Computed values

Task: estimate the mBEEF result for a neutral germanium vacancy defect (Vac_Ge) (next to 3 Te) in rhombohedral Ge2Bi2STe4 [No. 160] (36-atom cell) (remark: doubtful).
Answer: total magnetic moment per cell 0.219 μB and maximum spin magnetic moment on a single atom 0.045 μB

Task: estimate the WC result for Ca substituting for Y in Y2WO6 [P42/mnm] (1 in 8) (remark: doubtful).
Answer: total magnetic moment per cell 0.158 μB and maximum spin magnetic moment on a single atom 0.022 μB

Q: What does PBEsol give for Zr substituting for Ta in NaBa3TaO6 [R-3c] (1 in 4)?
A: The total magnetic moment per cell is 0.999 μB and the maximum spin magnetic moment on a single atom is 0.080 μB.

Q: What does r²SCAN give for a nitrogen substitutional on oxygen (N_O) in tetragonal cesium iridium oxide Cs3IrO4 [No. 139] (1 in 16)?
A: The total magnetic moment per cell is 7 μB and the maximum spin magnetic moment on a single atom is 0.786 μB.

Q: What does LDA give for a chromium substitutional on molybdenum (Cr_Mo) in trigonal sodium molybdenum chloride Na3MoCl6 [No. 163] (1 in 4) (remark: doubtful)?
A: The total magnetic moment per cell is 6 μB and the maximum spin magnetic moment on a single atom is 2.962 μB.

Q: What does PBEsol give for a gallium substitutional on manganese (Ga_Mn) (site 2 of 2) in α-MoMnO4 (1 in 4) (remark: not the ground state)?
A: The total magnetic moment per cell is 14 μB and the maximum spin magnetic moment on a single atom is 3.976 μB.

Q: What does r²SCAN give for a neutral Ga vacancy (site 1 of 2) in Mg3Ga2GeO8 [Cm] (28-atom cell)?
A: The total magnetic moment per cell is 3 μB and the maximum spin magnetic moment on a single atom is 0.718 μB.

Task: estimate the r²SCAN result for Cr substituting for Ta in rock-salt TaC [Fm-3m] (1 in 16) (remark: doubtful).
Answer: total magnetic moment per cell 2.143 μB

Task: estimate the PBEsol result for Ag substituting for Ti in ilmenite-type ZnTiO3 [R-3] (1 in 8).
Answer: total magnetic moment per cell 1 μB and maximum spin magnetic moment on a single atom 0.334 μB

Task: estimate the LDA result for Bi substituting for S in CuAu-ordered CuInS2 [P-4m2] (1 in 16) (remark: doubtful: the moment doesn't fit the electron count, so bands are partly filled on this k-mesh).
Answer: total magnetic moment per cell 0.777 μB and maximum spin magnetic moment on a single atom 0.156 μB

Task: estimate the TASK result for a copper substitutional on indium (Cu_In) in monoclinic NbInO4 (25% Cu).
Answer: total magnetic moment per cell 2 μB and maximum spin magnetic moment on a single atom 0.995 μB

Task: estimate the PBEsol result for a neutral native titanium interstitial (Ti_i) in cubic TiRb2F6 [No. 225] (36-atom cell).
Answer: total magnetic moment per cell 4 μB and maximum spin magnetic moment on a single atom 1.377 μB

Task: estimate the rVV10 result for a neutral zirconium vacancy defect (Vac_Zr) (site 2 of 2) in trigonal Zr2Hf3SSe9 [No. 156] (45-atom cell) (remark: doubtful: the moment doesn't fit the electron count, so bands are partly filled on this k-mesh).
Answer: total magnetic moment per cell 1.752 μB and maximum spin magnetic moment on a single atom 0.217 μB

Q: What does MS-B86bl give for a gallium substitutional on cadmium (Ga_Cd) in rhombohedral magnesium cadmium zinc sulfide MgCdZn4S6 [No. 146] (1 in 4) (remark: doubtful: the moment doesn't fit the electron count, so bands are partly filled on this k-mesh)?
A: The total magnetic moment per cell is 0.750 μB and the maximum spin magnetic moment on a single atom is 0.247 μB.

Task: estimate the rVV10 result for a neutral iodine vacancy defect (Va_I) in trigonal magnesium vanadium iodide Mg2VI6 [No. 162] (27-atom cell).
Answer: total magnetic moment per cell 10 μB and maximum spin magnetic moment on a single atom 3.034 μB

Task: estimate the HSE06 result for neutral antisite rhodium on the manganese sublattice (Rh_Mn) in cubic intermetallic TiMnRhSn [No. 216] (32-atom cell) (remark: doubtful).
Answer: total magnetic moment per cell 2 μB and maximum spin magnetic moment on a single atom 0.801 μB

Task: estimate the PBEsol result for Ti substituting for Zn in chalcopyrite ZnSnP2 [I-42d] (1 in 8) (remark: doubtful: the moment doesn't fit the electron count, so bands are partly filled on this k-mesh).
Answer: total magnetic moment per cell 1.777 μB and maximum spin magnetic moment on a single atom 0.964 μB

Q: What does optPBE-vdW give for a neutral O vacancy (next to 1 Nb and 1 W) in VNbW2O10 [P4mm] (28-atom cell)?
A: The total magnetic moment per cell is 2.001 μB and the maximum spin magnetic moment on a single atom is 0.811 μB.

Q: What does r²SCAN give for Sn substituting for Sb in La2Cd2PSbO2 [P4mm] (1 in 4) (remark: doubtful)?
A: The total magnetic moment per cell is 0.333 μB and the maximum spin magnetic moment on a single atom is 0.079 μB.

Task: estimate the B1WC result for a bismuth substitutional on tellurium (Bi_Te) (site 2 of 4) in monoclinic Zn6CdSe3Te4 [No. 8] (1 in 12) (remark: doubtful).
Answer: total magnetic moment per cell 0.000 μB and maximum spin magnetic moment on a single atom 0.000 μB

Task: estimate the r²SCAN result for a neutral yttrium vacancy defect (Vac_Y) in tetragonal lithium yttrium sulfide LiYS2 [No. 141] (32-atom cell) (remark: doubtful: the moment doesn't fit the electron count, so bands are partly filled on this k-mesh).
Answer: total magnetic moment per cell 2.644 μB and maximum spin magnetic moment on a single atom 0.532 μB

Task: estimate the r²SCAN result for a neutral arsenic vacancy defect (Vac_As) (site 2 of 4) in trigonal ordered In0.25Al0.75As [No. 156] (32-atom cell) (remark: doubtful: the moment doesn't fit the electron count, so bands are partly filled on this k-mesh).
Answer: total magnetic moment per cell 0.890 μB and maximum spin magnetic moment on a single atom 0.060 μB

Task: estimate the TASK result for a neutral native antimony interstitial (Sb_i) in monoclinic Sr2Sb2O2S3 [No. 12] (27-atom cell).
Answer: total magnetic moment per cell 1 μB and maximum spin magnetic moment on a single atom 0.168 μB

Q: What does r²SCAN give for a chlorine substitutional on oxygen (Cl_O) (next to 1 W) in tetragonal barium tungsten molybdenum oxide Ba2WMoO8 [No. 82] (1 in 16)?
A: The total magnetic moment per cell is 1 μB.

Task: estimate the LDA result for a neutral Te vacancy (site 5 of 6) in WMo3S2Te6 [Cm] (24-atom cell) (remark: doubtful).
Answer: total magnetic moment per cell 0.186 μB and maximum spin magnetic moment on a single atom 0.070 μB

Q: What does PBEsol give for V substituting for Ti in K2CdTiO4 [I-4] (1 in 4) (remark: doubtful: it relaxed to a cell whose proportions differ from the given one's by over 8%)?
A: The total magnetic moment per cell is 0.732 μB and the maximum spin magnetic moment on a single atom is 0.444 μB.

Q: What does PBEsol give for a tungsten substitutional on gallium (W_Ga) in zincblende GaP (1 in 16)?
A: The total magnetic moment per cell is 1 μB and the maximum spin magnetic moment on a single atom is 0.450 μB.

Q: What does AK13 give for neutral antisite magnesium on the niobium sublattice (Mg_Nb) (site 1 of 2) in monoclinic magnesium zirconium niobium oxide MgZrNb2O8 [No. 5] (24-atom cell)?
A: The total magnetic moment per cell is 2.999 μB and the maximum spin magnetic moment on a single atom is 0.670 μB.

Task: estimate the r²SCAN result for a palladium substitutional on nickel (Pd_Ni) in tetragonal intermetallic Fe2Ir9Ni [No. 123] (1 in 4) (remark: doubtful: the cells may be in different spin or electronic states, so their differences needn't come from the stated change).
Answer: total magnetic moment per cell 33.81 μB

Q: What does vdW-DF-cx give for a rhenium substitutional on niobium (Re_Nb) (6-fold site) in hexagonal perovskite Nb4Ba5O15 (1 in 4) (remark: doubtful: the moment doesn't fit the electron count, so bands are partly filled on this k-mesh)?
A: The total magnetic moment per cell is 1.6 μB and the maximum spin magnetic moment on a single atom is 0.936 μB.

Task: estimate the PBEsol result for a copper substitutional on platinum (Cu_Pt) in orthorhombic rhodium platinum zinc oxide RhPt2ZnO6 [No. 65] (1 in 6) (remark: doubtful: the k-mesh, or the interpolation on it, may be too coarse).
Answer: total magnetic moment per cell 0.498 μB and maximum spin magnetic moment on a single atom 0.384 μB

Q: What does PBEsol give for V substituting for Cd (site 3 of 4) in Cd4Hg3Te7 [C2] (1 in 8) (remark: doubtful: the moment doesn't fit the electron count, so bands are partly filled on this k-mesh)?
A: The total magnetic moment per cell is 2.833 μB and the maximum spin magnetic moment on a single atom is 2.428 μB.